Computed values

HfO2 (Pca21), Sc on Hf's site next to a vacancy of O, charge +2, spin 1/2, on the O site with 3 Hf at a mean 2.10 Å, about C1 symmetry, nucleus: Hf with 7 O at 2.09 to 2.20 Å, 2.15 Å from the atom with the most spin
functional: DD-PBE0 on HSE06 geometries
remark: the electron may be partly the host's own; the isotropic part lacks core polarization
¹⁷⁷Hf isotropic hyperfine parameter a_iso: -19.1 MHz
¹⁷⁷Hf dipolar HFC A_dip (A∥ = A_iso + 2A_dip): -0.76 MHz